## a free-standing (111) film of 4 cation layers cut from polar orthorhombic (Pca21) ZrO2, polar axis c, with 1 × (F⁻ added on the positive face and O replaced by F on the negative face) per 46 Å² cell
r²SCAN+rVV10 results
remark: not checked against measurements
cation interlayer distance d_1,2, counted from the positive polar face: 2.970 Å
cation interlayer distance d_2,3, counted from the positive polar face: 2.967 Å
cation interlayer distance d_3,4, counted from the positive polar face: 2.954 Å

## polar o-phase (Pca21) HfO2 (100) film with 6 layers of metal ions and vacuum on both sides, polar axis: c, biaxial strain: -3%, adsorbates: none
r²SCAN+rVV10 results
remark: not checked against measurements
interlayer spacing between cation layers 1 and 2 (numbered from the surface, averaged over both faces): 2.717 Å
interlayer spacing between cation layers 2 and 3 (numbered from the surface, averaged over both faces): 2.689 Å
interlayer spacing between cation layers 3 and 4 (numbered from the surface, averaged over both faces): 2.681 Å

## a free-standing (111) film of 3 cation layers cut from polar orthorhombic (Pca21) Hf0.5Zr0.5O2, polar axis c, Hf and Zr in alternate planes, with 4 H2O taken up on each face per 45 Å² cell
r²SCAN+rVV10 results
remark: not checked against measurements
cation interlayer distance d_1,2, counted from the positive polar face: 2.980 Å
cation interlayer distance d_2,3, counted from the positive polar face: 2.955 Å